At the r2SCAN+rVV10 with HSE06 band edges level, InOBr on GaGeTe shows a conduction band lineup (top layer measured from the bottom layer) of -0.511 eV.